DFT results

Compound & Method & Remark & Result \\
\hline
face-centered cubic Au(110)/orthorhombic Sb$_2$Se$_3$(100) stack & r2SCAN+rVV10 & this method failed a lab check: work of separation & work of separation 0.84 J/m² \\
Nb$_3$Pt/6H-SiC(0001) & DFT-r2SCAN & - & interface energy 1.56 J/m² \\
I4/m Zr5Te4(110) on P-3m1 Mg3Sb2(0001) & r2SCAN+rVV10 with HSE06 band edges & this method failed a lab check: a barrier's change between two metals on one substrate & electron barrier 0.36 eV; hole barrier 0.15 eV \\
largely disordered LaMo electrode on amorphous Al$_2$O$_3$, interfacial oxygen 7 nm⁻² & r2SCAN with HSE06 band edges & a learned potential made the glass; doubtful & hole barrier 5.303 eV \\
F-43m BN(110) on F-43m YNiBi(110) & r2SCAN+rVV10 with HSE06 band edges & - & valence offset (film less substrate) -3.06 eV; conduction offset (film less substrate) 2.52 eV \\
P63/mmc Hf(10-11) on Fm-3m MgO(100) & r2SCAN+rVV10 & this method failed a lab check: work of separation & work of separation 1.43 J/m² \\
amorphous Y0.6P0.4O1.9 on GaN & r2SCAN with hybrid band edges & a learned potential made the glass & hole barrier 1.408 eV \\
cubic NiMnSb(100)/cubic BP(110) stack & r2SCAN+rVV10 & this method failed a lab check: work of separation & work of separation 2.32 J/m² \\
monoclinic Nb$_2$O$_5$(100) with a TaN(11-20) [P-6m2] overlayer & r2SCAN+rVV10 with HSE06 band edges & this method failed a lab check: a barrier's change between two metals on one substrate & electron barrier 0.28 eV; hole barrier 3.83 eV \\
antifluorite Rh$_2$P(110)/cubic ZrRu(110) stack & r2SCAN+rVV10 & - & work of separation 4.07 J/m²; shortest distance across 2.46 Å; contact potential 0.59 eV \\
P4/mbm Nb3Si2(100) on Cmcm InI(010) & r2SCAN+rVV10 with HSE06 band edges & this method failed a lab check: a barrier's change between two metals on one substrate & electron barrier 0.02 eV; hole barrier 1.40 eV \\
P-6m2 GaSe(0001) on P6322 BaAl2O4(0001) & r2SCAN+rVV10 & - & work of separation 0.33 J/m²; shortest distance across 2.89 Å; interface dipole -0.45 eV \\
orthorhombic Sb2Se3(100) with a cubic Cs2PtCl6(110) overlayer & r2SCAN+rVV10 & - & work of separation 0.16 J/m²; shortest distance across 3.14 Å; interface dipole 0.14 eV \\
orthorhombic InOF(101) with a cubic NbO(110) overlayer & r2SCAN+rVV10 with HSE06 band edges & this method failed a lab check: a barrier's change between two metals on one substrate & electron barrier -0.68 eV; hole barrier 3.82 eV \\
GaN channel with an amorphous Ge$_2$In$_2$O$_7$ dielectric & r2SCAN with hybrid band edges & a learned potential made the glass; this method failed a lab check: barrier for electrons & electron barrier -0.567 eV \\
NaTaO$_3$/SrSnO$_3$, coherently strained to (001)-oriented GdScO$_3$ & a dielectric-dependent hybrid + spin-orbit coupling & - & hole barrier from the first layer into the second 0.477 eV; computed first layer's gap 4.162 eV; computed second layer's gap 4.499 eV \\
trigonal Si$_3$N$_4$(10-10)/hexagonal MoS$_2$(0001) stack & r2SCAN+rVV10 & - & work of separation 0.66 J/m²; shortest distance across 2.31 Å; interface dipole 0.99 eV \\
orthorhombic BaI$_2$(001)/orthorhombic BaCl$_2$(001) stack & r2SCAN+rVV10 & - & work of separation 0.39 J/m²; shortest distance across 3.22 Å; interface dipole 0.94 eV \\
Be$_3$Au electrode on amorphous Al$_2$O$_3$ & DFT-r2SCAN & a learned potential made the glass & work function of the parted electrode 4.171 eV; unrelaxed work of separation 2.463 J/m² \\
tetragonal BaTe$_2$(112)/rhombohedral BaTiO$_3$(11-20) heterointerface & r2SCAN+rVV10 with HSE06 band edges & - & valence offset (film less substrate) 3.03 eV; conduction offset (film less substrate) 0.44 eV \\
Fm-3m DyH2(111) on Fm-3m SrO(100) & r2SCAN+rVV10 & - & shortest distance across 2.22 Å; interface dipole 1.74 eV \\
NiGa/c-BN(001) & DFT-r2SCAN & - & interface energy 4.42 J/m² \\
Cmcm Y3Ge4(001) on Fd-3m Ge(111) & r2SCAN+rVV10 & this method failed a lab check: work of separation & work of separation 1.71 J/m² \\
Ge$_{0.1875}$Si$_{0.8125}$/Sn$_{0.0625}$Si$_{0.9375}$, coherently strained to (001)-oriented Si$_{0.75}$Ge$_{0.25}$ & HSE06 + spin-orbit coupling & - & electron barrier from the first layer into the second -0.007 eV; hole barrier from the first layer into the second -0.033 eV; computed first layer's gap 1.007 eV; computed second layer's gap 0.967 eV \\